{"formula": "nitrogen substituting for oxygen in amorphous InGaZnO₄ generated with a cooling rate of 270 K/ps", "case": "for EF at the conduction band minimum and ½N₂ and ½O₂ reservoirs, at the oxygen site formerly bound to gallium at 1.83 and 1.99 Å and indium at 2.21 and 2.45 Å", "xc": "DFT-r2SCAN", "remark": "a learned potential made the glass; not checked against measurements, and a related check on crystals missed; one site in one model; may include the glass's own relaxation", "formation energy in charge state +1 [eV]": 5.68, "formation energy in charge state -1 [eV]": 3.88}
{"formula": "decomposition of adsorbed BH₂OC(CF₃)(CHC(CF₃)(O)) to adsorbed hfac and BH₂ on Rh(111)", "case": "hfac: hexafluoroacetylacetonate", "xc": "harmonic transition-state theory on optB88-vdW//rev-vdW-DF2", "remark": "the same calculation in rev-vdW-DF2 missed its lab check on barriers; a bond is so stretched that an adsorbate may be little more than its pieces; the barrier may be far too high, as the path may not begin at the reactant's lowest pose", "log10(k1/s⁻¹), forward step, T = 200 °C": 5.6, "log10(k1/s⁻¹), forward step, T = 300 °C": 6.8, "log10(k1/s⁻¹), forward step, T = 400 °C": 7.7}
{"formula": "NH₂- and NH-covered beta-phase Si₃N₄(0001) (6.0 and 6.0 per nm², respectively)", "case": "surface N atom (bonded to Si, and to Mo of the adsorbate; accepting an H bond from N; level with the adsorbate-free surface's top heavy atom) beside the adsorbed product of the step N-MoF5* + N2H4 → N-MoF4(NHNH2)* + HF (earlier: MoF6 binds at N-H and loses F as HF), coverage = 0.67/nm2", "xc": "r2SCAN ΔSCF on r2SCAN+rVV10 geometries", "remark": "its lab check passed, but had no case like this; the product may have lower forms", "N 1s XPS peak position on a binding-energy scale zeroed at the adsorbate-free surface's vacuum level and calibrated with one measured line [eV]": 400.67, "binding energy offset of the nitrogen 1s photoemission peak from the substrate's own peak [eV]": 0.25, "initial-state contribution to the N 1s core-level shift relative to the substrate peak [eV]": 0.71, "final-state contribution to the N 1s core-level shift relative to the substrate peak [eV]": -0.46}
{"formula": "gaseous MoHCl3", "xc": "ωB97M-V//ωB97X-D3(BJ)", "ground-state spin multiplicity": 3}
{"formula": "Si(100)-(2×1), with one H on each dimer atom", "case": "etch step (*Si)2(*SiH)SiH + HF(g) → (*Si)2SiHF + *SiH2 (HF breaking the Si-Si dimer bond), 1.18 nm² cell", "xc": "ωB97M-V//r2SCAN+rVV10", "remark": "r2SCAN+rVV10 missed its lab check on barriers", "activation energy from the adsorbed state [eV]": 1.71, "transition-state energy relative to the separated reactants [eV]": 1.50, "barrier height for the reverse reaction [eV]": 2.79, "largest cumulative energy rise between any state and a later one on the reaction pathway [eV]": 1.71}
{"formula": "Si_Ga at the 180° domain wall parallel to (101̄0) in hexagonal wurtzite GaN", "case": "zigzag-type IDB*, defect charge state +1, defect coverage of one per 99 Å² of wall", "xc": "r2SCAN+rVV10", "remark": "not checked against measurements; uncorrected for its images' field, which can attract the wall", "E_bind (defect–wall, positive when attractive) [eV]": 0.185, "magnitude of the defect energy difference between the two domains [eV]": 0.000}
{"formula": "OH adsorbed on fluorinated monoclinic HfO2(001), with 7.6 bridging F per nm²", "case": "coverage 0.95 per nm², intact", "xc": "ωB97M-V//r2SCAN+rVV10", "remark": "not checked against measurements; one of several forms of this termination; the surface is metastable, as it has a lower form", "binding energy to the surface (negative if bound) [eV]": -1.08}
{"formula": "third intermediate in the aqueous cleavage of the Ge-N bond of Ge(OH)3-NH2 (a cluster model of the oxidised surface of a nitride of Ge) by H2O2 (keeping its O-O bond)", "case": "3 further explicit waters, etchant at 1 mol/L, associative path; at this point: adduct", "xc": "ωB97M-V/SMD//B3LYP-D4", "Ge–N(leaving group) Wiberg bond index": 0.46, "charge of the central Ge in Knizia's intrinsic atomic orbital scheme [e]": 1.65, "IAO charge on the leaving N [e]": -0.74}
{"formula": "a 4-atom Rh cluster on α-cristobalite SiO2(101) with 4.9 single silanols per nm²", "case": "lowest form found, unreacted with the surface", "xc": "DFT-PBEsol", "remark": "the same calculation in r2SCAN+rVV10 missed its lab check; may include a change of the surface itself; rests on an intact structure that is metastable against reacting with the surface", "binding energy per atom relative to isolated adatoms (positive = bound) [eV]": 1.71, "energy cost of splitting off one atom as an isolated adatom [eV]": 2.94, "formation energy per atom with respect to bulk metal [eV]": 3.13, "average binding energy per atom of the supported cluster, free-atom reference (positive = bound) [eV]": 3.55}
{"formula": "sapphire (Al₂O₃)", "case": "Ge_Al defect, using elemental reference phases for the atomic chemical potentials", "xc": "DFT-HSE06", "remark": "not checked against measurements", "defect formation energy at mid-gap [eV]": 5.01, "most stable charge state with the Fermi level at midgap [e]": 1, "formation energy in the +1 charge state with the Fermi level at the valence band maximum [eV]": 0.95, "formation energy in the -1 charge state with the Fermi level at the valence band maximum [eV]": 12.15, "formation energy in the -3 charge state with the Fermi level at the valence band maximum [eV]": 27.66}
{"formula": "reaction Ta(HN(CH3)2)(N(CH3)2)2N* → Ta(N(CH3)2)2N* + HN(CH3)2* on N-terminated ε-TaN(10-11)", "xc": "r2SCAN+rVV10//rev-vdW-DF2", "remark": "this method puts whole depositions too far uphill", "reaction energy E_rxn, non-interacting separate adsorbates [eV]": -1.36}
{"formula": "monoclinic O₂Zr", "sg": "No. 14", "case": "Nᵢ defect, charge +2, spin 1/2, about C1 symmetry, nucleus: O with 4 Zr at 2.10 to 2.27 Å, 2.46 Å from the atom with the most spin", "xc": "DD-PBE0 on HSE06 geometries", "isotropic ¹⁷O hyperfine constant A_iso [MHz]": -12.4, "oxygen-17 anisotropic hyperfine constant b, defined by A∥ = a + 2b [MHz]": -3.45, "oxygen-17 quadrupole coupling constant (QCC) [MHz]": -1.08, "N↑ − N↓ in the atom's Voronoi cell [electrons]": 0.019}
{"formula": "[Hg(C₆H₅N₃)(OH)(H₂O)]+ in water", "case": "T-shaped, singlet, ligand bound by 1 ring N, protonated at ring N; ligand, in any protonation state: benzotriazole", "xc": "ωB97M-V/SMD//B3LYP-D4 with 12 explicit outer waters", "total charge on the outer waters from IAO population analysis [e]": 0.13}
{"formula": "Si4O5N2 on Si(001)", "case": "Si dangling bond (backed by three Si, a model of the Pb1 centre) with B in place of the Si near the interface, 1.1 Å into the Si from interface 2", "xc": "HISS", "remark": "one site in one model; shallow levels aren't counted", "stable charge q for EV ≤ EF ≤ EC of Si [e]": 0.00}
{"formula": "SrF₂ (111) surface", "case": "reaction Sr(acac)* + F* + Hacac(g) → Sr(acac)2* + HF(g) at a top Sr atom (originally bonded to 7 F), surface area of 1.29 nm² per cell", "xc": "r2SCAN+rVV10", "remark": "not checked against measurements; crowded by its periodic images", "energy of reaction for ligand uptake [eV]": 0.20}
{"formula": "amorphous In-Ga-Zn oxide (In:Ga:Zn = 4:2:3)", "case": "O atom (bonded to 2 In and 1 Ga; 3.07 Å from the defect) at an O vacancy (charge +2; the missing O was bonded to 3 In and 1 Ga; nearest metals In at 2.0 Å, In at 2.4 Å, In at 2.7 Å, Ga at 2.9 Å and In at 3.2 Å)", "xc": "DFT-r2SCAN", "remark": "not checked against measurements; a learned potential made the glass; without the cell's charged background, about 0.2 eV higher per unit of positive charge; with the core hole its sign may differ", "initial-state O 1s binding energy relative to the average for oxygen in the defect-free film [eV]": -0.58, "O 1s binding energy shift without final-state effects, relative to the same atom in the absence of the defect [eV]": 0.04}
{"formula": "wurtzite Al0.75Sc0.25N with O on 6.25% of the anion sites and compensating vacancies on 2.08% of the cation sites", "case": "(0001) film at +1% biaxial strain, one quasi-random Al35Sc12N45O3 cell", "xc": "r2SCAN+rVV10", "cell volume per cation [Å³]": 22.69, "c/a lattice parameter ratio": 1.522, "mean u parameter": 0.3974, "average in-plane normal stress, (σ1 + σ2)/2, tension positive [GPa]": 3.3}
{"formula": "Si_Al at the 180° domain wall parallel to (101̄0) in hexagonal wurtzite AlN", "case": "IDB* zigzag wall, q = +1, 185 Å² of wall per defect, wall kept planar as it moves", "xc": "r2SCAN+rVV10", "remark": "not checked against measurements; uncorrected for its images' field, which can attract the wall", "domain-wall step barrier through the defect, easier direction [eV]": 6.087, "barrier to the wall stepping through the defect in the less favourable direction [eV]": 6.227, "overall energy barrier for the domain wall to pass the defect, easier direction [eV]": 6.131, "overall migration barrier of the domain wall past the defect in the harder direction [eV]": 6.227}
{"formula": "the reaction C2H2* + O* → CHC* + OH* on Ru(10-11)", "xc": "r2SCAN+rVV10//rev-vdW-DF2", "remark": "not checked against measurements", "reaction energy E_rxn, non-interacting separate adsorbates [eV]": 0.25}
{"formula": "gas-phase dissociative electron attachment e⁻ + Ta(NtBu)(NEtMe) → Ta(NEtMe)⁻ + NtBu", "xc": "r2SCAN-D4//ωB97X-D3(BJ)", "remark": "not checked against measurements", "0 K thermochemical threshold energy [eV]": 5.57}
{"formula": "bare C54-TiSi2(001)", "case": "surface Ti atom (bonded to 8 Si, and to C of the adsorbate; level with the adsorbate-free surface's top heavy atom) beside intact adsorbed C2H6, coverage 0.64 per nm²", "xc": "r2SCAN+rVV10", "remark": "the thin slab distorts; the surface is metastable, as it has a lower form", "min. Ti-Si bond distance [Å]": 2.55, "maximum Ti–Si bond length [Å]": 2.90, "substrate–adsorbate bond distance d(Ti–C) [Å]": 2.74}
{"formula": "amorphous WO3 with 4.1 OH per nm² (a model of tungsten's native oxide)", "case": "reaction Si(nPr)(OMe)3 → Si(nPr)(OMe)2* + OMe* (Si(nPr)(OMe)3 = trimethoxy(propyl)silane), 1.46 nm² cell", "xc": "HSE06-D3(BJ)//r2SCAN+rVV10", "remark": "not checked against measurements; one patch of a glass that a learned potential made", "reaction energy with the products still adsorbed, referenced to the separated reactants [eV]": -1.36}
{"formula": "ZB AsGa", "case": "Ti_Ga defect, total magnetic moment 1 μB for q = 0 and 2 μB for q = -1", "xc": "DD-r2SCAN", "remark": "such values missed their lab check", "ΔE_rel at q = 0, initial geometry q = -1 [eV]": 0.08, "S (q = 0, from the q = -1 geometry)": 4.0, "effective phonon energy ħΩ in charge state 0, along the 0/-1 configuration coordinate [meV]": 19, "ΔE_rel at q = -1, initial geometry q = 0 [eV]": 0.08, "S (q = -1, from the q = 0 geometry)": 3.9, "effective phonon energy ħΩ in charge state -1, along the 0/-1 configuration coordinate [meV]": 19}
{"formula": "sinoite (N₂OSi₂)", "case": "Feᵢ defect", "xc": "G₀W₀@r2SCAN + r2SCAN relaxation energies", "remark": "a lower state may be missing; less sure for a partly filled d or f shell; the host's gap may be too narrow; not converged with the cell's size; not checked against measurements", "E(-1/-2) - E_VBM [eV]": 6.13}